DFT results

DFT-HSE06 run on Cu3FeZr4 (P4/mmm, No. 123) finished: magnetic moment = 0.27 μB per atom
DFT-HSE06 run on Nb5Mo4Fe (P4/mmm), (110) surface, 9.0 Å film finished: magnetic moment = 0.21 μB per atom
r2SCAN+rVV10 run on NiPdCo6 (11-20) surface (P3m1, No. 156), 6.3 Å film finished: magnetic moment = 1.58 μB per atom
DFT (LDA) run on MnHf6AsP (P-6, No. 174) finished: magnetic moment = 0.04 μB per atom